First-principles data

Ca-Cu-Al compound Ca₂CuAl in No. 38 by r2SCAN meta-GGA -> formation enthalpy -0.15 eV/atom